Calculated properties

Formula & Case & Theory & Remark & Result \\
\hline
α-cristobalite SiO$_{2}$(101) with a single-silanol density of 4.9 nm⁻² & band of the Si-O stretch of OH bonded to Hf and Si (one mode per cell) at the reacting site before the step O-HfI3* + H → O-HfI2* + HI (earlier: HfI4 binds at O-H and loses I as HI), 1.6 nm² surface cell & rev-vdW-DF2 & - & mean length of the stretching bonds 1.692 Å \\
bare ($\bar{1}$11) surface of monoclinic HfO$_{2}$ & band of the antisymmetric C-H stretch of CH3 bonded to N (the 2nd highest in wavenumber of 3 such; 2 modes per cell) at the reacting site after the step SiMe2(NMe2)2 → SiMe2(NMe2)* + NMe2*, 1.3 nm² surface cell & r2SCAN+rVV10 & the product may have lower forms & mean length of the stretching bonds 1.096 Å; Cartesian force constant between the bond's two atoms (along the bond) 28.6 eV/Å² \\
Si(110) covered with hydrogen except at the reacting site & band of the Ge-H stretch of GeH bonded to Ge and two Si (one mode per cell) at the reacting site after the step GeH4(g) → GeH3* + H* (at two bonded surface atoms (bare Ge and bare Ge)), 1.3 nm² surface cell & DFT-PBEsol & the product may have lower forms & mean length of the stretching bonds 1.549 Å \\
bare β-Si3N4(0001) & band of the C-H stretch of CH3 bonded to N (the lower in wavenumber of 2 such; one mode per cell) at the reacting site after the step SiMe3(NMe2) → SiMe3* + NMe2*, 1.5 nm² cell & DFT-PBEsol & the product may have lower forms & mean length of the stretching bonds 1.112 Å \\